DFT results

Q: What does PBEsol+DMFT give for HfNbCSn (P-6m2, No. 187)?
A: The largest persistent d-electron local moment in the paramagnet is 0.133 μB, the max. instantaneous d moment is 1.710 μB and the quasiparticle mass enhancement is 1.073.

Q: What does PBEsol+DMFT give for Heusler TiFe2Sn (Fm-3m, No. 225) (+5.4% shear strain between [001] and [110])?
A: The largest persistent d-electron local moment in the paramagnet is 0.139 μB, the max. instantaneous d moment is 1.675 μB and the quasiparticle mass enhancement is 1.509.

Task: estimate the PBEsol+DMFT result for C15 LaCo2.
Answer: largest persistent d-electron local moment in the paramagnet 0.477 μB, max. instantaneous d moment 1.530 μB and quasiparticle mass enhancement 1.865

Task: estimate the PBEsol+DMFT result for VGaF3 (Pm-3m, No. 221).
Answer: largest persistent d-electron local moment in the paramagnet 2.948 μB and max. instantaneous d moment 2.990 μB

Q: What does PBEsol+DMFT give for SbVO4 (I41/amd, No. 141)?
A: The largest persistent d-electron local moment in the paramagnet is 0.000 μB and the max. instantaneous d moment is 1.490 μB.

Q: What does PBEsol+DMFT give for Mn2Fe2InGa3 (Fmmm, No. 69) (remark: not the ground state)?
A: The largest persistent d-electron local moment in the paramagnet is 2.781 μB and the max. instantaneous d moment is 3.114 μB.

Q: What does PBEsol+DMFT give for LaTi3 (Cmmm)?
A: The largest persistent d-electron local moment in the paramagnet is 0.276 μB, the max. instantaneous d moment is 1.685 μB and the quasiparticle mass enhancement is 1.254.

Q: What does PBEsol+DMFT give for SnTi2CGe2 (I-4m2)?
A: The largest persistent d-electron local moment in the paramagnet is 0.083 μB, the max. instantaneous d moment is 1.528 μB and the quasiparticle mass enhancement is 1.097.

Q: What does PBEsol+DMFT give for MgSc3Mn2 (P4/mmm, No. 123) (on the lattice of MgSc3Ru2)?
A: The largest persistent d-electron local moment in the paramagnet is 2.015 μB and the max. instantaneous d moment is 2.650 μB.

Q: What does PBEsol+DMFT give for ordered RhCd0.5Hg1.5 (Cmmm, No. 65)?
A: The largest persistent d-electron local moment in the paramagnet is 0.053 μB, the max. instantaneous d moment is 1.065 μB and the quasiparticle mass enhancement is 1.138.

Q: What does PBEsol+DMFT give for Sc3Ru2Ga (P4/mmm, No. 123)?
A: The largest persistent d-electron local moment in the paramagnet is 0.050 μB, the max. instantaneous d moment is 1.436 μB and the quasiparticle mass enhancement is 1.050.

Q: What does PBEsol+DMFT give for TaPd (P4/nmm) (-1.6% uniaxial strain along [100])?
A: The largest persistent d-electron local moment in the paramagnet is 0.000 μB, the max. instantaneous d moment is 0.820 μB and the quasiparticle mass enhancement is 1.007.

Task: estimate the PBEsol+DMFT result for Hf2TiCN2 (I4/mmm, No. 139).
Answer: largest persistent d-electron local moment in the paramagnet 0.076 μB, max. instantaneous d moment 1.468 μB and quasiparticle mass enhancement 1.073

Task: estimate the PBEsol+DMFT result for pyrite iron disulphide (Pa-3, No. 205) (at 5 GPa).
Answer: largest persistent d-electron local moment in the paramagnet 0.000 μB and max. instantaneous d moment 1.427 μB

Task: estimate the PBEsol+DMFT result for Ru2IrNi2Al5 (P4mm, No. 99) (-3% uniaxial strain along [100]).
Answer: largest persistent d-electron local moment in the paramagnet 0.105 μB, max. instantaneous d moment 1.368 μB and quasiparticle mass enhancement 1.150

Task: estimate the PBEsol+DMFT result for Fe2CoPtNi2 (P4mm, No. 99) (-0.8% biaxial strain in the (110) plane).
Answer: largest persistent d-electron local moment in the paramagnet 2.425 μB and max. instantaneous d moment 2.703 μB

Task: estimate the PBEsol+DMFT result for CaCoOS (Cmc21) (+4.5% shear strain between [010] and [100]).
Answer: largest persistent d-electron local moment in the paramagnet 2.781 μB and max. instantaneous d moment 2.825 μB

Task: estimate the PBEsol+DMFT result for CoPt2Ni (P-1, No. 2).
Answer: largest persistent d-electron local moment in the paramagnet 1.529 μB, max. instantaneous d moment 1.855 μB and quasiparticle mass enhancement 3.195

Q: What does PBEsol+DMFT give for YCoNi3Sn (P2/m, No. 10)?
A: The largest persistent d-electron local moment in the paramagnet is 0.466 μB, the max. instantaneous d moment is 1.488 μB and the quasiparticle mass enhancement is 1.566.

Q: What does PBEsol+DMFT give for Rh3In (Pm-3m) (on the lattice of Pt3In)?
A: The largest persistent d-electron local moment in the paramagnet is 0.143 μB, the max. instantaneous d moment is 1.263 μB and the quasiparticle mass enhancement is 1.257.

Q: What does PBEsol+DMFT give for GaNbO4 (F-43m) (+1.5% uniaxial strain along [110])?
A: The largest persistent d-electron local moment in the paramagnet is 0.000 μB and the max. instantaneous d moment is 1.389 μB.

Task: estimate the PBEsol+DMFT result for HfVW2 (Cmmm, No. 65).
Answer: largest persistent d-electron local moment in the paramagnet 0.202 μB, max. instantaneous d moment 1.819 μB and quasiparticle mass enhancement 1.083

Q: What does PBEsol+DMFT give for Hf2Mn (I4/mmm)?
A: The largest persistent d-electron local moment in the paramagnet is 0.532 μB, the max. instantaneous d moment is 1.872 μB and the quasiparticle mass enhancement is 1.257.

Q: What does PBEsol+DMFT give for In4Pd4BiSb3 (P-43m)?
A: The largest persistent d-electron local moment in the paramagnet is 0.027 μB, the max. instantaneous d moment is 0.690 μB and the quasiparticle mass enhancement is 1.008.